With B2GP-PLYP-D3(BJ)//ωB97X-D3(BJ), we obtain for the gas-phase ion-pair formation e⁻ + GeMe3(SiMe3) → GeMe2(SiMe3)⁺ + CH3⁻ + e⁻ (remark: not checked against measurements) a 0 K thermochemical limit for the reaction of 9.29 eV.